Calculated properties

| compound | space group | case | method | remark | result |
|---|---|---|---|---|---|
| unsupported (111) nanosheet comprising 5 cationic layers of c-HfO2 (Fm-3m) | - | 44 Å² surface cell, 2 H2O added to each of the top and bottom faces | one-shot HSE06 on r²SCAN+rVV10 orbitals and geometries | not checked against measurements; the film left that phase as it relaxed, and what it became depends on the search; sensitive to the arrangement of H; the k-mesh can miss a band edge | ionisation energy (face with the higher vacuum level) 7.71 eV; ionisation energy (face with the lower vacuum level) 6.78 eV; electron affinity (face with the higher vacuum level) 2.36 eV; electron affinity (face with the lower vacuum level) 1.43 eV; theoretical band gap (counting any surface states) 5.3 eV |
| bixbyite In2O3 | #206 | substitutional C on the O site, spin-polarized, total moment 1 μB at charge state +5 and 0 μB at charge state +4, not the lowest-energy structure but a metastable one at charge state +4 | r2SCAN | it has rearranged away from the named sites; one charge is never the lowest (negative U); the same atoms are lower as another defect; an unsure charge correction | mass-weighted displacement ΔQ between the charge states (+5/+4) 4.07 amu^½ Å; largest displacement of an atom between the charge states (+5/+4) 0.26 Å |
| dissociative electron attachment to gas-phase TaF5(OH2) producing TaF5⁻ and H2O | - | - | CCSD(T)//ωB97X-D3(BJ) | not checked against measurements | thermochemical threshold energy at 0 K -0.25 eV |
| alpha-Al2O3 | R-3c | C on O's site next to Zn on Al's site, charge 0, spin 1/2, about C1 symmetry, nucleus: O with 3 Al at 1.82 to 2.03 Å and 1 Zn at 2.11 Å, 2.55 Å from the atom with the most spin | HSE06 | this charge is never the stable one | isotropic ¹⁷O hyperfine coupling a -35.0 MHz; axial ¹⁷O hyperfine coupling b (A∥ = a + 2b) -11.4 MHz; quadrupole coupling eQVzz/h of ¹⁷O 1.80 MHz; field-gradient asymmetry η 0.09; net spin on the atom (in its Voronoi cell) 0.068 electrons; net s spin on the atom (in its PAW sphere) 0.004 electrons |